Calculated properties

compound & space group & system & functional & remark & result \\
\hline
tetragonal SrCu$_{2}$SiS$_{4}$ (0 0 1) surface & I-42m & outermost layer a half-occupied layer of Cu, subsurface 2 S & r2SCAN & - & outward relaxation of surface Cu atoms relative to the slab center -0.87 Å \\
monoclinic Ca$_{2}$Ta$_{2}$O$_{7}$ & C2/m & lanthanum-on-calcium substitution (La$_{Ca}$) & HSE06 & further charges may be stable & (1+/1-) thermodynamic transition level above the valence band edge 5.50 eV; (1+/1-) thermodynamic transition level below the conduction band edge 0.75 eV \\
SrCaMgSbAs & Cmc21 & Li on Mg's site & HSE06 & - & acceptor ionization energy (0/1-) 0.05 eV; (0/1-) thermodynamic transition level below the conduction band edge 1.51 eV \\
tetragonal Ag$_{2}$BeGeSe$_{4}$ & I-4 & silver-site vacancy (V$_{Ag}$), under growth conditions most conducive to the defect, on the 2a site at (0, 0, 0) & r2SCAN with HSE06 band edges & - & formation energy ΔE$_{f}$ with the Fermi level at the center of the bandgap 0.06 eV \\
monoclinic Tl$_{2}$HgBr$_{2}$Cl$_{2}$ & C2/m & - & r2SCAN+rVV10 & - & mean atomic volume 30.8 Å³/atom \\
hexagonal WRu$_{3}$ (10-11) surface & P-6m2 & outermost layer Ru, subsurface Ru and W and, on the other side, outermost layer Ru, subsurface W & r2SCAN & - & mean surface excess energy per unit area 3.09 J m-2; mean direction-averaged surface stress (tensile positive) 4.4 N/m \\
monoclinic Sn$_{2}$OF$_{5}$ (1 0 0) surface & C2/m & outermost layer F, subsurface F and F, from the bulk band edges & r2SCAN & - & IP 8.55 eV \\
eta-AuSn$_{4}$ & Ccce & tin vacancy migration, path: the easiest & r2SCAN on a learned potential's paths & - & activation energy for migration 0.20 eV \\
orthorhombic Cu$_{2}$ZrF$_{8}$ & I222 & - & r2SCAN & - & net magnetization 0.00 μB per atom \\
monoclinic Sn$_{2}$OF$_{2}$ (0 1 0) surface & C2/m & outermost layer Sn, subsurface 2 F, from the bulk band edges & HSE06 & - & CBM depth below vacuum 2.73 eV \\
orthorhombic Mg$_{2}$CdSeS$_{2}$ & Cmc2$_{1}$ & excess electron self-trapped as a small polaron & r2SCAN+rVV10 & no self-trapped carrier was found & polaron self-trapping energy 0.00 eV \\
hexagonal Al$_{5}$C$_{3}$N & P6$_{3}$/mmc & oxygen-on-nitrogen substitution (O$_{N}$) & DD-RSH-CAM & - & (1+/0) thermodynamic transition level above the valence band edge 2.55 eV; donor ionization energy (1+/0) 0.02 eV \\
C16H10O10Zn2 & P-1 & - & HSE06 & - & calculated band gap of the monolayer 3.45 eV \\
monoclinic Bi$_{3}$InMo$_{2}$O$_{12}$ (1 0 0) surface & C2/c & outermost layer O, subsurface O and Mo & r2SCAN & - & scalar surface stress ½ Tr f (positive if tensile) 0.9 N/m \\
tetragonal BaRhN (1 0 1) surface & P4$_{2}$/mmc & outermost layer a half-occupied layer of Rh, subsurface Ba & r2SCAN & - & outward relaxation of surface Rh atoms relative to the slab center -0.21 Å \\
W2SeS3 & P-6m2 & - & r2SCAN+rVV10 & - & mean atomic volume 18.7 Å³/atom \\
tetragonal CaMg$_{4}$Si$_{3}$ (1 0 2) surface & P4/mmm & outermost layer Mg, subsurface Si & r2SCAN & - & outward relaxation of surface Mg atoms relative to the slab center -0.20 Å \\
Pd2TeSe6 & P-31m & - & r2SCAN+rVV10 & - & electron affinity (EA) of a single layer 4.92 eV; single-layer thickness (outermost atoms, center to center) 2.97 Å; lattice strain on going from bulk to free-standing monolayer -4.0 %; bulk layer spacing d 5.03 Å; shortest interatomic distance between layers 2.89 Å \\
cubic In$_{2}$O$_{3}$ & - & gallium–fluorine defect pair (Ga$_{In}$–F$_{i}$) & HSE06 & Ga_In–F_i can rearrange into a lower defect; shallow levels aren't counted & minimum stable defect charge q -1 e \\
CaFe$_{0.5}$Mg$_{0.5}$Si$_{2}$O$_{6}$ & C2/c & randomly mixed alloy & r2SCAN+U & - & formation energy from the elements -3.11 eV per atom \\
NiPt3Si4 & P21/m & neutral Pt vacancy, site 2e at 1.0 0.25 0.84, Pt-rich & r2SCAN & - & E$_{form}$ 1.67 eV \\
monoclinic HfO$_{2}$ & P2$_{1}$/c & magnesium–hydrogen defect pair (Mg$_{Hf}$–H$_{i}$) & r2SCAN & the host may rearrange around Mg_Hf–H_i(+1) & metastable (1+/0) thermodynamic transition level above the valence band edge 0.28 eV \\
Bi3NbO7 & C2221 & (001) surface, ending in O over O and BiNb, from the bulk band edges & HSE06 & - & IP 6.30 eV \\
As & R-3m & - & HSE06 & - & calculated band gap of the monolayer 2.23 eV \\